First-principles data

formula & symmetry & system & theory & remark & result \\
\hline
Li2Mn2CoO8 & C2/m, No. 12 & - & PBEsol & doubtful & DOS within ~0.4 eV of EF 0.370 states/eV per atom; degree of spin polarisation around EF 70.05 %; largest local magnetic moment (spin contribution) 2.245 Bohr magnetons \\
ordered Ti0.25Hf0.75SeTe & P3m1, No. 156 & - & r2SCAN & - & DOS within ~0.4 eV of EF 0.228 states/eV per atom \\
HfZr2NbO8 & P-4m2, No. 115 & -3% biaxial strain in the (110) plane & PBEsol & doubtful & DOS within ~0.4 eV of EF 0.246 states/eV per atom \\
Nb2WRuO8 & Pmmm, No. 47 & - & PBE & - & DOS within ~0.4 eV of EF 0.430 states/eV per atom \\
ordered VMoGe1.5Si2.5 & Amm2, No. 38 & - & PBEsol & - & DOS within ~0.4 eV of EF 0.353 states/eV per atom \\
Pb2Si6C7Ge & P3m1 & - & rVV10 & - & DOS within ~0.4 eV of EF 0.137 states/eV per atom \\
FeSbS4 & Cm & +6.75% shear strain between [010] and [001] & LDA & - & DOS within ~0.4 eV of EF 0.779 states/eV per atom; largest local magnetic moment (spin contribution) 1.621 Bohr magnetons \\
Ge4Si5C3 & P3m1 & at 4 GPa & PBE & doubtful & DOS within ~0.4 eV of EF 0.144 states/eV per atom \\
LaIr3 & R-3m, No. 166 & +1.6% biaxial strain in the (0001) plane & optB88-vdW & doubtful: the average over energy may be far from the value at the Fermi level itself, and can even change the other way & DOS within ~0.4 eV of EF 0.867 states/eV per atom \\
TaW2PtSe8 & P-6m2, No. 187 & - & LDA & - & DOS within ~0.4 eV of EF 0.411 states/eV per atom \\
PtSSe & P-3m1, No. 164 & P-3m1 order with 12% unlike pairs & r2SCAN & - & DOS within ~0.4 eV of EF 0.163 states/eV per atom \\
HfMo2N3 & P63/mmc, No. 194 & - & r2SCAN & - & DOS within ~0.4 eV of EF 0.329 states/eV per atom \\
TiNb5N6 & Cmmm, No. 65 & - & PBE & - & DOS within ~0.4 eV of EF 0.482 states/eV per atom \\
ReMoO6 & Imma, No. 74 & at 4.5 GPa & r2SCAN & - & DOS within ~0.4 eV of EF 0.179 states/eV per atom \\
Nb2CN & P4/mmm, No. 123 & - & LDA & doubtful & DOS within ~0.4 eV of EF 0.473 states/eV per atom \\
HfMoN2 & P-6, No. 174 & - & PBEsol & - & DOS within ~0.4 eV of EF 0.193 states/eV per atom \\
TaNbTiN3 & P-62c, No. 190 & - & PBEsol & - & DOS within ~0.4 eV of EF 0.254 states/eV per atom; energy relative to the P-6 ordering -10.33 meV atom⁻¹ \\
V3Hf2Ta3C8 & Pm & +3% biaxial strain in the (100) plane, other dimensions held & PBE & - & DOS within ~0.4 eV of EF 0.495 states/eV per atom; avg. in-plane stress (+ = tension) 17.66 GPa \\
VNbC2 & P4/mmm, No. 123 & - & PBE & - & DOS within ~0.4 eV of EF 0.515 states/eV per atom \\
HfTaAl3C4 & P-6m2, No. 187 & - & r2SCAN & - & DOS within ~0.4 eV of EF 0.126 states/eV per atom \\
AsAl3B2N6 & P3m1, No. 156 & at 6 GPa & rev-vdW-DF2 & doubtful & DOS within ~0.4 eV of EF 0.206 states/eV per atom \\
NbSiC2 & P3m1, No. 156 & +2.4% uniaxial strain along [0001] & r2SCAN & - & DOS within ~0.4 eV of EF 0.207 states/eV per atom; strain energy per atom 8.364 meV atom⁻¹; σ (uniaxial, tension positive) 9.321 GPa \\
Ta6TiSiC4 & P-6m2, No. 187 & - & PBE & - & DOS within ~0.4 eV of EF 0.577 states/eV per atom \\
CdCuAl4O8 & F-43m, No. 216 & - & r2SCAN & doubtful & DOS within ~0.4 eV of EF 0.222 states/eV per atom; degree of spin polarisation around EF -97.00 % \\